1. scission of the Si-N bond of Si(NHSiH<sub>3</sub>)<sub>2</sub>(OH)-NHSiH<sub>3</sub> (a Si3N4 model cluster) by OH⁻ in aqueous solution, 3 extra explicit H2O, [etchant] = 1 M, associative pathway: ωB97M-V/C-PCM//B3LYP-D4 (remark: this method missed its lab check; in ωB97M-V/SMD it lies below a neighboring minimum, so is no barrier from that side) TS3 free energy vs. free reactants (Si-N bond rupture, 25 °C) 44.4 kJ/mol
2. bare W(110), tetrakis(dimethylamido)hafnium adsorbed on a full inhibitor layer of pyridine (bound by pyridine → C5H4N* + ½ H2; 4.7 per nm²), less one molecule per cell,, 1.48 nm² cell: rev-vdW-DF2//r2SCAN+rVV10 (remark: not checked against measurements) adsorption energy for molecular (undissociated) adsorption, negative if favourable -0.91 eV
3. bixbyite In2O3 (Ia-3), Ti on In's site next to interstitial O, charge 0, spin 1/2, on the In site with 6 O at a mean 2.19 Å, about C1 symmetry, nucleus: O with 1 Ti at 2.10 Å, 3 In at 2.12 to 2.23 Å and 1 O at 2.40 Å, 2.4 Å from the atom with the most spin: HSE06 (remark: this charge is never the stable one; the sign means little, as η is near 1) ¹⁷O quadrupole coupling constant -1.05 MHz, EFG asymmetry (V<sub>xx</sub> − V<sub>yy</sub>)/V<sub>zz</sub> 0.97
4. amorphous In-Zn oxide (In:Zn = 1:1), O atom (bonded to 4 In; 3.37 Å from the defect) at interstitial H (charge -1; as H on metal; nearest metals Zn at 1.7 Å, Zn at 1.8 Å, In at 2.2 Å, Zn at 3.3 Å and Zn at 3.3 Å): r2SCAN (remark: not checked against measurements; a learned potential made the glass; usually not the lowest form at this charge; includes a lasting rearrangement of the glass; without the cell's charged background, about 0.2 eV higher per unit of positive charge; with the core hole its sign may differ) O 1s XPS binding energy shift (initial-state approximation) referenced to the mean of all O sites in the defect-free film 0.48 eV, O 1s binding energy shift in the initial-state approximation, relative to the same atom without the defect -0.16 eV
5. NaCl-type SnAs: r2SCAN (remark: not checked against measurements) A<sub>FS</sub> (sum of spin-up and spin-down) 31.7 Å⁻², average carrier speed at the Fermi level 15.2 ×10⁵ m/s, density of states at the Fermi level 0.310 states/(eV atom)
6. TiB2 (P6/mmm), Si migration by the vacancy mechanism, on Ti's site, paired with a vacancy of Ti: optB86b-vdW on r2SCAN geometries (remark: the same calculation in r2SCAN missed its lab check; may not be converged with the cell's size; an upper bound) extrinsic diffusion activation energy (fixed vacancy concentration) 4.10 eV
7. substitutional N at the O site in a-InGaZnO with In:Ga:Zn = 3:1:1, O site with d(O–Zn) = 1.91 Å and d(O–In) = 2.02, 2.03 Å in the defect-free cell: HSE06 (remark: a learned potential made the glass; not checked against measurements, and a related check on crystals missed; one site in one model) (-/+) thermodynamic transition level above the valence band edge 1.74 eV
8. amorphous In-Ga-Zn oxide (In:Ga:Zn = 3:1:2), In atom (bonded to 5 O; 2.83 Å from the defect) at interstitial H (charge -1; as a hydroxyl; nearest metals In at 2.7 Å, In at 2.8 Å, In at 2.8 Å, Ga at 2.9 Å and Zn at 3.3 Å): r2SCAN (remark: not checked against measurements; a learned potential made the glass; it may ionize in a larger cell; metals trap two of the electrons, and in HSE06 such forms are almost never as stable as charge +1; without the cell's charged background, about 0.2 eV higher per unit of positive charge; with the core hole its sign may differ) In 1s XPS binding energy shift (initial-state approximation) referenced to the mean of all In sites in the defect-free film 0.45 eV, In 1s binding energy shift in the initial-state approximation, relative to the same atom without the defect 0.34 eV
9. mono-H-terminated Si(100)-(2×1) (one H bonded to each dimer atom), etch step (*Si)2(*SiH)SiH + HF(g) + NH3(g) → (*Si)2(*SiH)SiF + H2(g) + NH3(g) (HF replacing H, with NH3 as the proton's relay), 1.18 nm² surface cell: r2SCAN+rVV10 r(Si–F) for the newly formed bond, product 1.61 angstrom
10. one Hf adatom on free-standing graphene with a H-saturated four-atom hole (one C and its three neighbours removed), one H per each of 6 edge atoms: r2SCAN+rVV10 (remark: this method missed its lab check; a lower state that displaces an atom of the sheet isn't counted) depth of the deepest binding site below the free-atom energy (positive if bound) 3.48 eV, formation energy at the most stable site, referenced to bulk Hf 3.21 eV, ΔE at the most stable site, relative to an adatom on the defect-free sheet -1.84 eV
11. interstitially incorporated Pb in amorphous Si<sub>3</sub>N<sub>4</sub>, charge state +1, E<sub>F</sub> at midgap, averaged over the lowest-energy site of each cell: r2SCAN (remark: not checked against measurements; a learned potential made the glass; charge or spin leaves the guest in some cells; the guest binds to a flaw of the glass in some cells) E<sub>sol</sub> vs. bulk Pb 2.63 eV, incorporation energy relative to an isolated Pb atom -0.18 eV
12. Si-terminated fluorite NiSi<sub>2</sub>(111) homojunction at an interfacial O coverage of 14.3 atoms nm⁻², lower layer first, close-packed directions parallel, aligned electrodes: PBEsol (remark: the same calculation in r2SCAN missed its lab check; an idealized interface; the parted faces rebuild; a lower structure may exist) work of separation at the weakest cut 0.84 J/m²